With r2SCAN + SOC, we obtain for conduction electrons in C<sub>4</sub>IrSc<sub>3</sub> (C2/m, No. 12) (remark: The undoped crystal's own electrons and holes change the coefficient by 10 μV/K or more up to 10²¹ per cm³ at 300 K, up to 10²¹ at 600 K and up to 10²¹ at 900 K, and the second set's often at heavier doping and lower temperature too. Those values, of which some even have their sign reversed, hang on the overlap, and on giving electrons and holes the same relaxation time. r2SCAN can close a real gap) a Seebeck coefficient at 600 K and a carrier concentration of 1e+18 cm⁻³ of 20 uV/K, a Seebeck coefficient at 600 K and a carrier concentration of 1e+19 cm⁻³ of 20 uV/K, a Seebeck coefficient at 600 K and a carrier concentration of 1e+20 cm⁻³ of 17 uV/K and a Seebeck coefficient at 600 K and a carrier concentration of 1e+21 cm⁻³ of -16 uV/K.
With HSE06 + SOC, we obtain for holes in Ag2GaBS4 (I-4) a Seebeck coefficient at 600 K and a carrier concentration of 1e+18 cm⁻³ of 732 uV/K, a Seebeck coefficient at 600 K and a carrier concentration of 1e+19 cm⁻³ of 534 uV/K, a Seebeck coefficient at 600 K and a carrier concentration of 1e+20 cm⁻³ of 339 uV/K and a Seebeck coefficient at 600 K and a carrier concentration of 1e+21 cm⁻³ of 168 uV/K.
With HSE06 + SOC, we obtain for conduction electrons in BiFMgO<sub>2</sub> (P4mm, No. 99) a Seebeck coefficient at 600 K and a carrier concentration of 1e+18 cm⁻³ of -488 uV/K, a Seebeck coefficient at 600 K and a carrier concentration of 1e+19 cm⁻³ of -291 uV/K and a Seebeck coefficient at 600 K and a carrier concentration of 1e+20 cm⁻³ of -113 uV/K.
With HSE06 + SOC, we obtain for electrons in BaSrMgBi2 (Cmc21) a Seebeck coefficient at 600 K and a carrier concentration of 1e+18 cm⁻³ of -253 uV/K, a Seebeck coefficient at 600 K and a carrier concentration of 1e+19 cm⁻³ of -265 uV/K and a Seebeck coefficient at 600 K and a carrier concentration of 1e+20 cm⁻³ of -106 uV/K.
Calculations on holes in Na2BeB2O5 (C2/c) with r2SCAN + SOC (remark: The holes are so heavy that they may hop rather than move in bands, which the calculation assumes) yield a Seebeck coefficient at 600 K and a carrier concentration of 1e+18 cm⁻³ of 849 uV/K, a Seebeck coefficient at 600 K and a carrier concentration of 1e+19 cm⁻³ of 650 uV/K, a Seebeck coefficient at 600 K and a carrier concentration of 1e+20 cm⁻³ of 452 uV/K and a Seebeck coefficient at 600 K and a carrier concentration of 1e+21 cm⁻³ of 254 uV/K.
Calculations on hole-type charge carriers in wurtzite-kesterite copper zinc silicon sulfide with r2SCAN + SOC yield a Seebeck coefficient at 600 K and a carrier concentration of 1e+18 cm⁻³ of 718 uV/K, a Seebeck coefficient at 600 K and a carrier concentration of 1e+19 cm⁻³ of 520 uV/K, a Seebeck coefficient at 600 K and a carrier concentration of 1e+20 cm⁻³ of 326 uV/K and a Seebeck coefficient at 600 K and a carrier concentration of 1e+21 cm⁻³ of 152 uV/K.
Calculations on hole-type charge carriers in β-B<sub>2</sub>HfO<sub>5</sub> with HSE06 + SOC yield a Seebeck coefficient at 600 K and a carrier concentration of 1e+18 cm⁻³ of 814 uV/K, a Seebeck coefficient at 600 K and a carrier concentration of 1e+19 cm⁻³ of 616 uV/K, a Seebeck coefficient at 600 K and a carrier concentration of 1e+20 cm⁻³ of 418 uV/K and a Seebeck coefficient at 600 K and a carrier concentration of 1e+21 cm⁻³ of 223 uV/K.
Calculations on conduction electrons in half-Heusler yttrium palladium bismuthide with r2SCAN + SOC (remark: The undoped crystal's own electrons and holes change the coefficient by 10 μV/K or more up to 10¹⁹ per cm³ at 300 K, up to 10²⁰ at 600 K and up to 10²⁰ at 900 K, and the second set's often at heavier doping and lower temperature too. Those values, of which some even have their sign reversed, hang on the gap, and on giving electrons and holes the same relaxation time. HSE06 gives these bands a gap of 0.12 eV) yield a Seebeck coefficient at 600 K and a carrier concentration of 1e+18 cm⁻³ of -12 uV/K, a Seebeck coefficient at 600 K and a carrier concentration of 1e+19 cm⁻³ of -40 uV/K, a Seebeck coefficient at 600 K and a carrier concentration of 1e+20 cm⁻³ of -193 uV/K and a Seebeck coefficient at 600 K and a carrier concentration of 1e+21 cm⁻³ of -101 uV/K.
Calculations on conduction electrons in calcium magnesium metasilicate diopside with HSE06 + SOC yield a Seebeck coefficient at 600 K and a carrier concentration of 1e+18 cm⁻³ of -479 uV/K, a Seebeck coefficient at 600 K and a carrier concentration of 1e+19 cm⁻³ of -284 uV/K and a Seebeck coefficient at 600 K and a carrier concentration of 1e+20 cm⁻³ of -114 uV/K.
With r2SCAN + SOC, we obtain for conduction electrons in barium magnesium fluoride (Cmc2<sub>1</sub>, No. 36) a Seebeck coefficient at 600 K and a carrier concentration of 1e+18 cm⁻³ of -504 uV/K, a Seebeck coefficient at 600 K and a carrier concentration of 1e+19 cm⁻³ of -309 uV/K and a Seebeck coefficient at 600 K and a carrier concentration of 1e+20 cm⁻³ of -132 uV/K.
Calculations on hole-type charge carriers in GaN<sub>4</sub>PZn<sub>2</sub> (I-4, No. 82) with r2SCAN + SOC yield a Seebeck coefficient at 600 K and a carrier concentration of 1e+18 cm⁻³ of 737 uV/K, a Seebeck coefficient at 600 K and a carrier concentration of 1e+19 cm⁻³ of 539 uV/K, a Seebeck coefficient at 600 K and a carrier concentration of 1e+20 cm⁻³ of 344 uV/K and a Seebeck coefficient at 600 K and a carrier concentration of 1e+21 cm⁻³ of 171 uV/K.
Calculations on electrons in elpasolite Cs2KScCl6 (Fm-3m) with r2SCAN + SOC yield a Seebeck coefficient at 600 K and a carrier concentration of 1e+18 cm⁻³ of -796 uV/K, a Seebeck coefficient at 600 K and a carrier concentration of 1e+19 cm⁻³ of -597 uV/K, a Seebeck coefficient at 600 K and a carrier concentration of 1e+20 cm⁻³ of -399 uV/K and a Seebeck coefficient at 600 K and a carrier concentration of 1e+21 cm⁻³ of -198 uV/K.
Calculations on holes in SrCaF4 (R-3m) with HSE06 + SOC yield a Seebeck coefficient at 600 K and a carrier concentration of 1e+18 cm⁻³ of 840 uV/K, a Seebeck coefficient at 600 K and a carrier concentration of 1e+19 cm⁻³ of 642 uV/K, a Seebeck coefficient at 600 K and a carrier concentration of 1e+20 cm⁻³ of 443 uV/K and a Seebeck coefficient at 600 K and a carrier concentration of 1e+21 cm⁻³ of 247 uV/K.
With HSE06 + SOC, we obtain for electrons in Ti2SnO6 (P-31m) a Seebeck coefficient at 600 K and a carrier concentration of 1e+18 cm⁻³ of -620 uV/K, a Seebeck coefficient at 600 K and a carrier concentration of 1e+19 cm⁻³ of -422 uV/K, a Seebeck coefficient at 600 K and a carrier concentration of 1e+20 cm⁻³ of -231 uV/K and a Seebeck coefficient at 600 K and a carrier concentration of 1e+21 cm⁻³ of -84 uV/K.
Calculations on conduction electrons in Ba<sub>3</sub>HfO<sub>9</sub>Sn<sub>2</sub> (P-3m1, No. 164) with HSE06 + SOC yield a Seebeck coefficient at 600 K and a carrier concentration of 1e+18 cm⁻³ of -435 uV/K, a Seebeck coefficient at 600 K and a carrier concentration of 1e+19 cm⁻³ of -242 uV/K and a Seebeck coefficient at 600 K and a carrier concentration of 1e+20 cm⁻³ of -86 uV/K.
With HSE06 + SOC, we obtain for holes in Al2SbAs (P-4m2) a Seebeck coefficient at 600 K and a carrier concentration of 1e+18 cm⁻³ of 526 uV/K, a Seebeck coefficient at 600 K and a carrier concentration of 1e+19 cm⁻³ of 335 uV/K, a Seebeck coefficient at 600 K and a carrier concentration of 1e+20 cm⁻³ of 178 uV/K and a Seebeck coefficient at 600 K and a carrier concentration of 1e+21 cm⁻³ of 72 uV/K.
Calculations on conduction electrons in neodymium vanadate (I4<sub>1</sub>/amd, No. 141) with HSE06 yield a Seebeck coefficient at 600 K and a carrier concentration of 1e+18 cm⁻³ of -590 uV/K, a Seebeck coefficient at 600 K and a carrier concentration of 1e+19 cm⁻³ of -393 uV/K, a Seebeck coefficient at 600 K and a carrier concentration of 1e+20 cm⁻³ of -203 uV/K and a Seebeck coefficient at 600 K and a carrier concentration of 1e+21 cm⁻³ of -65 uV/K.
Calculations on conduction electrons in MgSe<sub>2</sub>Zn (I-42d, No. 122) with HSE06 + SOC yield a Seebeck coefficient at 600 K and a carrier concentration of 1e+18 cm⁻³ of -362 uV/K, a Seebeck coefficient at 600 K and a carrier concentration of 1e+19 cm⁻³ of -177 uV/K and a Seebeck coefficient at 600 K and a carrier concentration of 1e+20 cm⁻³ of -54 uV/K.
With r2SCAN + SOC, we obtain for electrons in BaHfOS2 (P4/mmm) a Seebeck coefficient at 600 K and a carrier concentration of 1e+18 cm⁻³ of -486 uV/K, a Seebeck coefficient at 600 K and a carrier concentration of 1e+19 cm⁻³ of -291 uV/K and a Seebeck coefficient at 600 K and a carrier concentration of 1e+20 cm⁻³ of -121 uV/K.
Calculations on electrons in TiRhBi (F-43m) with r2SCAN + SOC (remark: The undoped crystal's own electrons and holes change the coefficient by 10 μV/K or more up to 10¹⁸ per cm³ at 600 K and up to 10¹⁹ at 900 K, and the second set's often at heavier doping and lower temperature too. Those values, of which some even have their sign reversed, hang on the gap, and on giving electrons and holes the same relaxation time) yield a Seebeck coefficient at 600 K and a carrier concentration of 1e+18 cm⁻³ of -789 uV/K, a Seebeck coefficient at 600 K and a carrier concentration of 1e+19 cm⁻³ of -623 uV/K, a Seebeck coefficient at 600 K and a carrier concentration of 1e+20 cm⁻³ of -428 uV/K and a Seebeck coefficient at 600 K and a carrier concentration of 1e+21 cm⁻³ of -245 uV/K.
Calculations on conduction electrons in Ba<sub>3</sub>N<sub>8</sub>O<sub>8</sub>Si<sub>8</sub>Sr (P1, No. 1) with r2SCAN + SOC yield a Seebeck coefficient at 600 K and a carrier concentration of 1e+18 cm⁻³ of -582 uV/K, a Seebeck coefficient at 600 K and a carrier concentration of 1e+19 cm⁻³ of -384 uV/K, a Seebeck coefficient at 600 K and a carrier concentration of 1e+20 cm⁻³ of -186 uV/K and a Seebeck coefficient at 600 K and a carrier concentration of 1e+21 cm⁻³ of -36 uV/K.
With HSE06 + SOC, we obtain for hole-type charge carriers in BaO<sub>2</sub>SrTe<sub>2</sub>Zn<sub>2</sub> (P3m1, No. 156) a Seebeck coefficient at 600 K and a carrier concentration of 1e+18 cm⁻³ of 520 uV/K, a Seebeck coefficient at 600 K and a carrier concentration of 1e+19 cm⁻³ of 324 uV/K, a Seebeck coefficient at 600 K and a carrier concentration of 1e+20 cm⁻³ of 143 uV/K and a Seebeck coefficient at 600 K and a carrier concentration of 1e+21 cm⁻³ of 40 uV/K.
Calculations on electrons in CsS3 (P-1) with HSE06 + SOC yield a Seebeck coefficient at 600 K and a carrier concentration of 1e+18 cm⁻³ of -656 uV/K, a Seebeck coefficient at 600 K and a carrier concentration of 1e+19 cm⁻³ of -458 uV/K, a Seebeck coefficient at 600 K and a carrier concentration of 1e+20 cm⁻³ of -261 uV/K and a Seebeck coefficient at 600 K and a carrier concentration of 1e+21 cm⁻³ of -86 uV/K.
With r2SCAN + SOC, we obtain for hole-type charge carriers in CaO<sub>5</sub>Te<sub>2</sub> (P2<sub>1</sub>/c, No. 14) a Seebeck coefficient at 600 K and a carrier concentration of 1e+18 cm⁻³ of 752 uV/K, a Seebeck coefficient at 600 K and a carrier concentration of 1e+19 cm⁻³ of 554 uV/K, a Seebeck coefficient at 600 K and a carrier concentration of 1e+20 cm⁻³ of 356 uV/K and a Seebeck coefficient at 600 K and a carrier concentration of 1e+21 cm⁻³ of 163 uV/K.
With r2SCAN + SOC, we obtain for electrons in Pd3Ga7 (Im-3m) (remark: The undoped crystal's own electrons and holes change the coefficient by 10 μV/K or more up to 10²¹ per cm³ at 300 K, up to 10²¹ at 600 K and up to 10²¹ at 900 K, and the second set's often at heavier doping and lower temperature too. Those values, of which some even have their sign reversed, hang on the overlap, and on giving electrons and holes the same relaxation time. HSE06 gives these bands no gap) a Seebeck coefficient at 600 K and a carrier concentration of 1e+18 cm⁻³ of 3 uV/K, a Seebeck coefficient at 600 K and a carrier concentration of 1e+19 cm⁻³ of 3 uV/K, a Seebeck coefficient at 600 K and a carrier concentration of 1e+20 cm⁻³ of 3 uV/K and a Seebeck coefficient at 600 K and a carrier concentration of 1e+21 cm⁻³ of 5 uV/K.
With r2SCAN + SOC, we obtain for hole-type charge carriers in phosphorus oxynitride (Cc, No. 9) a Seebeck coefficient at 600 K and a carrier concentration of 1e+18 cm⁻³ of 695 uV/K, a Seebeck coefficient at 600 K and a carrier concentration of 1e+19 cm⁻³ of 498 uV/K, a Seebeck coefficient at 600 K and a carrier concentration of 1e+20 cm⁻³ of 305 uV/K and a Seebeck coefficient at 600 K and a carrier concentration of 1e+21 cm⁻³ of 147 uV/K.
Calculations on conduction electrons in AgBiMo<sub>2</sub>O<sub>8</sub> (I-4, No. 82) with HSE06 + SOC yield a Seebeck coefficient at 600 K and a carrier concentration of 1e+18 cm⁻³ of -696 uV/K, a Seebeck coefficient at 600 K and a carrier concentration of 1e+19 cm⁻³ of -498 uV/K, a Seebeck coefficient at 600 K and a carrier concentration of 1e+20 cm⁻³ of -303 uV/K and a Seebeck coefficient at 600 K and a carrier concentration of 1e+21 cm⁻³ of -128 uV/K.
Calculations on electrons in AgBiS2 (R-3m) with r2SCAN + SOC (remark: The undoped crystal's own electrons and holes change the coefficient by 10 μV/K or more up to 10¹⁹ per cm³ at 600 K and up to 10²⁰ at 900 K, and the second set's often at heavier doping and lower temperature too. Those values, of which some even have their sign reversed, hang on the gap, and on giving electrons and holes the same relaxation time. r2SCAN usually makes a gap too narrow. HSE06 gives these bands a gap of 0.67 eV) yield a Seebeck coefficient at 600 K and a carrier concentration of 1e+18 cm⁻³ of 5 uV/K, a Seebeck coefficient at 600 K and a carrier concentration of 1e+19 cm⁻³ of -278 uV/K, a Seebeck coefficient at 600 K and a carrier concentration of 1e+20 cm⁻³ of -147 uV/K and a Seebeck coefficient at 600 K and a carrier concentration of 1e+21 cm⁻³ of -63 uV/K.
With r2SCAN + SOC, we obtain for hole-type charge carriers in Au<sub>2</sub>CaS<sub>4</sub>Sn (I222, No. 23) a Seebeck coefficient at 600 K and a carrier concentration of 1e+18 cm⁻³ of 551 uV/K, a Seebeck coefficient at 600 K and a carrier concentration of 1e+19 cm⁻³ of 354 uV/K, a Seebeck coefficient at 600 K and a carrier concentration of 1e+20 cm⁻³ of 168 uV/K and a Seebeck coefficient at 600 K and a carrier concentration of 1e+21 cm⁻³ of 54 uV/K.
Calculations on hole-type charge carriers in Br<sub>6</sub>Cs<sub>2</sub>Po (Fm-3m, No. 225) with HSE06 + SOC yield a Seebeck coefficient at 600 K and a carrier concentration of 1e+18 cm⁻³ of 742 uV/K, a Seebeck coefficient at 600 K and a carrier concentration of 1e+19 cm⁻³ of 544 uV/K, a Seebeck coefficient at 600 K and a carrier concentration of 1e+20 cm⁻³ of 344 uV/K and a Seebeck coefficient at 600 K and a carrier concentration of 1e+21 cm⁻³ of 138 uV/K.
With r2SCAN + SOC, we obtain for conduction electrons in Ca<sub>3</sub>CrN<sub>4</sub> (Pnma, No. 62) a Seebeck coefficient at 600 K and a carrier concentration of 1e+18 cm⁻³ of -669 uV/K, a Seebeck coefficient at 600 K and a carrier concentration of 1e+19 cm⁻³ of -471 uV/K, a Seebeck coefficient at 600 K and a carrier concentration of 1e+20 cm⁻³ of -276 uV/K and a Seebeck coefficient at 600 K and a carrier concentration of 1e+21 cm⁻³ of -107 uV/K.
With r2SCAN + SOC, we obtain for hole-type charge carriers in AgPRb<sub>2</sub>S<sub>4</sub> (P-1, No. 2) a Seebeck coefficient at 600 K and a carrier concentration of 1e+18 cm⁻³ of 746 uV/K, a Seebeck coefficient at 600 K and a carrier concentration of 1e+19 cm⁻³ of 548 uV/K, a Seebeck coefficient at 600 K and a carrier concentration of 1e+20 cm⁻³ of 350 uV/K and a Seebeck coefficient at 600 K and a carrier concentration of 1e+21 cm⁻³ of 155 uV/K.